Computed values

α-Al2O3 (space group No. 167), copper–nitrogen defect pair (Cu_i–N_O), -1 charge state, S = 1/2, symmetry close to C1
functional: r²SCAN on HSE06 geometries
remark: this charge is never the stable one
net spin on all the Al atoms: 0.29 electrons
net spin on all the Cu atoms: 0.24 electrons
net spin on all the N atoms: 0.01 electrons
net spin on all the O atoms: 0.47 electrons

wurtzite AlN, vacancy–sulfur defect pair (Vac_Al–S_N), charge q = 0, electron spin 1, symmetry ≈ Cs
functional: r²SCAN on HSE06 geometries
net spin on all the Al atoms: 0.03 electrons
net spin on all the N atoms: 1.88 electrons
net spin on all the S atoms: 0.09 electrons

ordered Hf0.5Zr0.5O2 (space group No. 7), hydrogen–aluminum defect pair (H_i–Al_Zr), polar o-phase, (001) planes stacked Hf/Zr/Hf/Zr, q = -1, spin state S = 1/2, local symmetry ~C1
functional: DFT-HSE06
remark: this charge is never the stable one
net spin on all the Al atoms: 0.00 electrons
net spin on all the H atoms: 0.01 electrons
net spin on all the Hf atoms: 0.14 electrons
net spin on all the O atoms: 0.31 electrons
net spin on all the Zr atoms: 0.54 electrons

monoclinic ZrO2 (space group P21/c), Al on Zr's site next to Cl on O's site, charge -1, spin 1/2, on the O site with 3 Zr at a mean 2.09 Å, about C1 symmetry
functional: r²SCAN on HSE06 geometries
net spin on all the Al atoms: 0.00 electrons
net spin on all the Cl atoms: 0.01 electrons
net spin on all the O atoms: 0.29 electrons
net spin on all the Zr atoms: 0.70 electrons